Calculated properties

When a Ga atom (bonded to 5 O at 1.89 to 2.10 Å) in Ga-Zn-O in the amorphous phase (Ga:Zn at. ratio 5:1) (melt-quench model no. 7, without defects) is calculated with r2SCAN meta-GGA (remark: such values missed their lab check; a learned potential made the glass), the ⁷¹Ga quadrupolar coupling constant C_Q is -20.4 MHz and the quadrupolar asymmetry is 0.35.

We ran r2SCAN meta-GGA on a Ga atom (bonded to 4 O; to 5 O without the defect; 2.28 Å from the defect) at an O vacancy (charge 0; the missing O was bonded to 3 Ga; nearest metals Ga at 1.4 Å, Ga at 1.5 Å, Ga at 2.3 Å, Ga at 3.3 Å and Ga at 3.3 Å) in a-Ga2O3 (remark: such values missed their lab check; a learned potential made the glass) and found that its ⁷¹Ga quadrupolar coupling constant C_Q is -28.8 MHz and its quadrupolar asymmetry is 0.45.